Computed values

compound & symmetry & case & theory & formation enthalpy [eV/atom] & experiment \\
\hline
K2Ba2W3O12 & P1 & - & GGA-PBEsol & -2.48 & - \\
Zr3Pd3BeSb2 & P3m1 & - & r²SCAN & -0.65 & - \\
PtTiO4 & Imma & - & r²SCAN & -1.80 & - \\
LuThAu2 & Amm2 & - & r²SCAN & -0.80 & - \\
In2HfI6 & P21/c & - & LDA & -0.68 & - \\
GdTiSi & P4/nmm & - & GGA-PBE & -0.65 & - \\
TlGaO2 & I-42d & - & r²SCAN & -1.54 & - \\
TlF & Cmcm & - & GGA-PBE & -1.70 & TlF (Pbcm): formation enthalpy = -324.7 kJ/mol, or -1.683 eV/atom (298 K) \\
GdBrCl & P63mc & - & r2SCAN+rVV10 & -2.19 & - \\
Nd2GaGe2 & Cmcm & - & r²SCAN & -0.86 & - \\
Ni3Pt3Ge2Si & P-62m & - & r²SCAN & -0.46 & - \\
CdP2 & Pna21 & - & r2SCAN+rVV10 & -0.18 & - \\
MgTa4C5 & I4/mmm & - & r²SCAN & -0.46 & - \\
Zn2Mo3O8 & R3m & no spin & r²SCAN & -1.89 & - \\
Ca3MnN3 & Cmcm & - & r²SCAN & -1.04 & - \\
RbNaPtC2 & P21/m & - & r2SCAN+rVV10 & -0.09 & - \\